HISS predicts that the cesium potassium uranium bromide CsKUBr6 [F-43m, #216] has a largest atomic spin magnetic moment of 1.938 Bohr magnetons.